Simulation summary

Compound, Space group, Case, Functional, E_vac − E_VBM [eV]
(010)-oriented AlGa2P3 surface, Imm2, 5.8 Å thick film, MS2, 5.8